| formula | symmetry | theory | largest spin moment on one atom [μB] |
|---|---|---|---|
| FeN4 | P-1 | r²SCAN | 0.004 |